Calculated properties

Task: estimate the PET-OMat-S (machine-learned potential) result for a (110)-oriented surface of Zr2Co3Si4 (Cmce) (9.6 Å film).
Answer: surface energy 2.08 J/m²

Task: estimate the BEEF-vdW result for a (0001)-oriented surface of Nb5Mo4 (P-3m1) (8.3 Å film) (remark: doubtful: it includes the strain energy of another functional's geometry).
Answer: surface energy 2.68 J/m²

Task: estimate the r2SCAN+SOC result for a (110)-oriented surface of AuGeP2 (I-42d) (5.9 Å film) (remark: doubtful: it includes the strain energy of another functional's geometry).
Answer: surface energy 0.79 J/m²

Q: What does MS0 give for a (101)-oriented surface of W5Mo (P4/mmm) (12.0 Å film) (remark: doubtful: it includes the strain energy of another functional's geometry)?
A: The surface energy is 4.02 J/m².

Q: What does GGA-PBEsol give for a (010)-oriented surface of NbW4Mo (Amm2) (9.5 Å film) (remark: doubtful: the cells may differ in a second way, such as a distortion that only some of them made, so their differences needn't come from the stated change)?
A: The surface energy is 4.01 J/m².

Task: estimate the optB88-vdW result for a (111)-oriented surface of CoPt3 (Pm-3m) (8.8 Å film) (remark: doubtful: it includes the strain energy of another functional's geometry).
Answer: surface energy 1.98 J/m²

Q: What does MACE-MPA-0 (machine-learned potential) give for a (11-20)-oriented surface of Na2TaVSe4 (P-6m2) (8.6 Å film)?
A: The surface energy is 0.53 J/m².

Task: estimate the r²SCAN result for a (001)-oriented surface of EuPtGe (P213) (9.7 Å film).
Answer: surface energy 1.18 J/m²

Task: estimate the WC result for the (111) surface of Rb2NbCl6 (Fm-3m) (5.7 Å film) (remark: doubtful: it includes the strain energy of another functional's geometry).
Answer: surface energy 0.08 J/m²

Q: What does r2SCAN+rVV10 give for a (101)-oriented surface of Ti3FeIr2 (P4/mmm) (8.4 Å film)?
A: The surface energy is 3.06 J/m².

Task: estimate the r²SCAN result for a (110)-oriented surface of Sr3CaZn2 (P4mm) (8.1 Å film).
Answer: surface energy 0.50 J/m²

Q: What does optPBE-vdW give for the (11-20) surface of In4AlAs3Sb2 (R3m) (6.5 Å film) (remark: doubtful: it includes the strain energy of another functional's geometry)?
A: The surface energy is 0.50 J/m².